Calculated properties

B3LYP-D4/C-PCM with 12 explicit outer waters gives the [Ga(C3H5O3)(H2O)4]²⁺ complex in water (octahedral, singlet, ligand bound by 1 alcohol OH and 1 carboxyl O, protonated at coordinated alcohol O; ligand, in any protonation state: L-lactate) an average Ga–O(carboxyl) bond length of 1.971 angstrom, a mean bond length from Ga to the ligand's alcohol OH of 2.003 Å, a Ga–water bond distance (avg.) of 2.001 angstrom, a no. of H-bonds donated to outer H₂O of 9 and a count of accepted hydrogen bonds from outer-sphere water of 4.
r²SCAN predicts that ordered O-for-Si substitution (1 per 16 Si sites) in silicon [Fd-3m, cubic] (neutral Imm2 Si15O cell, (111)[11-2] shear, other stress components relaxed) (remark: the cell distorts with no load, and only one orientation of that was followed) has an E_strain at shear strain γ = 1.4% of 0.6 meV per atom, an E_strain at shear strain γ = 3.5% of 3.4 meV per atom, an E_strain at shear strain γ = 7% of 13.4 meV per atom, an E_strain at shear strain γ = 10.5% of 29.3 meV per atom, an E_strain at shear strain γ = 14% of 50.5 meV per atom and an E_strain at shear strain γ = 17.5% of 76.2 meV per atom.
ωB97M-V/SMD//B3LYP-D4 predicts that W-O bond breaking by H2O, with assistance from NH3, in the water-solvated WO2(OH)-OWO2OH cluster model of WO3 (explicit solvation by 3 extra waters, 1 molar etchant, hydrolytic mechanism) (remark: this method missed its lab check; includes the metal's uptake of water; the metal may hold too few waters; forms with a further bridge, which can be much lower, were left out) has an electronic energy of the reactant complex relative to the isolated reactants of -176.0 kJ/mol, a relative electronic energy of the W–O cleavage transition state (separated reactants as zero) of -114.6 kJ/mol and a relative electronic energy of the product complex (separated reactants set to zero) of -123.1 kJ/mol.
r²SCAN predicts that the (N_O–Li_Zn) defect complex in monoclinic IGZO [P2/m, monoclinic] (cation-ordered cell, minimum-energy defect configuration for every charge state) (remark: the supercell may bias an open shell's anisotropy; not checked against measurements) has a lowest principal elastic dipole moment at charge -1 and EF = Ev (positive sign: defect expands the lattice) of -3.4 eV, an intermediate principal double-force moment of the defect (elastic dipole, positive = expansive), charge -1, Fermi level at the top of the valence band of -0.7 eV and a most positive principal value of the elastic dipole tensor for charge state -1, Fermi level pinned at the VBM (positive for an expansive defect) of 0.8 eV.
HSE06-D3(BJ)//r2SCAN+rVV10 gives the reaction O-H* + AlMe3 → O-AlMe2* + CH4 (AlMe3 = trimethylaluminium) at a full inhibitor layer of bis(dimethylamino)dimethylsilane (bound by SiMe2(NMe2)2 + H* → SiC4H12N* + C2H7N; 2.1 per nm²) on amorphous SiO2 with 4.1 OH per 100 Å² of surface (1.45 nm² surface unit cell) (remark: not checked against measurements; one patch of a glass that a learned potential made; the slab has a lower form) an ETS − E(separated reactants) of 0.09 eV, a transition-state energy relative to the adsorbed state of 1.30 eV, a transition-state energy difference between the inhibited and uninhibited surfaces (inhibited − uninhibited, each at its best site) of 0.97 eV, an adsorbed-product state energy with respect to the isolated reactants of -1.54 eV and an E(separated products) − E(separated reactants) of -1.67 eV.
DD-r2SCAN gives the (V_N–C_N) defect complex in beta-silicon nitride (energetically preferred configuration in each charge state) (remark: not checked against measurements) a lowest principal elastic dipole moment at charge 0 (positive sign: defect expands the lattice) of 0.1 eV, an intermediate principal elastic dipole component, charge 0 (sign convention: positive = expansive) of 0.5 eV and a largest principal value of the elastic dipole tensor in charge state 0 (positive for lattice expansion) of 3.0 eV.
r2SCAN+rVV10 gives the reaction Si3H8(g) → SiH(SiH3)2* + H* (dissociative adsorption; SiH(SiH3)2 goes to the Ge atom and H to the Si atom) at the two atoms of one dimer (bare Si and bare Ge) on clean silicon (001) surface with a 2×1 reconstruction (surface cell area 2.36 nm²) (remark: this method missed its lab check on barriers) a forward reaction barrier from the adsorbed state of 0.25 eV, a saddle-point energy relative to the separated reactants of -0.58 eV, a backward reaction barrier of 1.92 eV and an effective energy barrier (largest climb from any state to any later state on the path) of 0.25 eV.
r2SCAN+rVV10 predicts that the removal of one surface atom as CuF(g) on F-covered Cu(111) at a coverage of 1.5 F atoms/nm², starting from the clean surface (surface unit cell of 0.66 nm²) (remark: not checked against measurements; an upper bound) has a ΔE_removal at the most favorable site found, with any ligands drawn from the surface of 4.78 eV.